Calculated properties

* melt-quenched amorphous InGaZnO4 (quench rate 270 K/ps), O atom (bonded to 3 In and 1 Ga at 1.95 to 2.20 Å), defect-free, quenched sample 1: LAK on r2SCAN geometries (remark: such values missed their lab check; a learned potential made the glass) ¹⁷O quadrupolar coupling constant C_Q 1.17 MHz